According to DD-PBE0 on HSE06 geometries, the Na_Sr-Na_Sr associate in tetragonal TiSrO3 (charge -1, spin 1/2, about C1 symmetry, nucleus: Sr with 12 O at 2.59 to 2.93 Å, 2.79 Å from the atom with the most spin) (remark: this charge is never the stable one; some of the distortion may be the host's own) has a ⁸⁷Sr quadrupolar coupling constant CQ of -7.62 MHz and a Voronoi spin population of the atom of -0.003 electrons.